When InGa3P2As2 (space group R3m) (+2.25% [0001]/[1-100] shear strain) is calculated with DFT-PBEsol (remark: without LO-TO splitting), the highest optical phonon frequency at Γ is 357 cm-1.
When LaAuZn2 (space group R3m) is calculated with rSCAN, the D(E) averaged from about 0.2 eV below to about 0.2 eV above E_F is 0.868 states/eV per atom and the mean carrier speed at the Fermi energy is 3.821 10⁵ m/s.
We ran GW (G0W0@HSE06) on B2CTe (space group I-42d) and found that its calculated E_gap is 1.10 eV.
When Cs2HgPbS4 (space group C2) is calculated with DFT (LDA), the V/N is 30.5 A^3/atom.